According to PET-OMat-S (machine-learned potential), Al3GaP4 (P-43m, no. 215) has an energy relative to the composition-weighted average of AlP and GaP in their F-43m forms of 1.003 meV/atom. According to mBJ, GaAlN2 (R3m) (+0.5% uniaxial strain along [1-100]) has a calculated minimum direct band gap of 3.707 eV. According to GGA-PBE, L12 ScPt3 (Pm-3m) has a density of states within about 0.2 eV of the Fermi energy of 0.711 states/eV per atom and an avg. Fermi velocity v_F of 3.782 10⁵ m/s. According to GGA-PBEsol, wurtzite BeSe has a Debye characteristic temperature from elastic data of 449.8 K. At the GGA-PBEsol level, CdAs2 (I4122, no. 98) (under 0.5 GPa) shows a volume change of -1.095 %. According to GGA-PBEsol, RhCuAl2 (Fm-3m) has an average volume per atom of 13.1 Å³/atom. At the PET-OMAD-S (machine-learned potential) level, KNaH2 (P4/mmm, no. 123) shows an average volume per atom of 18.3 Å³/atom. According to r²SCAN, TiRuGe (P4/nmm, no. 129) has an ab-plane ρ × λ of 20.18 10⁻¹⁶ Ω m², a bulk resistivity × MFP, c direction of 26.81 10⁻¹⁶ Ω m², an isotropic Poisson ratio (VRH) of 0.323, a longitudinal wave speed c_L in a polycrystal of 5.433 km/s, a speed of sound (shear waves, polycrystal) of 2.780 km/s and a Debye characteristic temperature from elastic data of 367.1 K.